First-principles data

Compound  Space group  Theory  Remark  Maximum zone-center phonon frequency (no LO-TO splitting) [cm-1]
cubic Ca8N4Se  F-43m  r²SCAN  without LO-TO splitting  482
rhombohedral InCrB2O6  R-3  r²SCAN+U  without LO-TO splitting  1253
orthorhombic NaSi2O4(OH)·H2O  Fdd2  r²SCAN  without LO-TO splitting  3663
monoclinic C3H5N5O3Zn  Cc  r²SCAN+rVV10  without LO-TO splitting  3451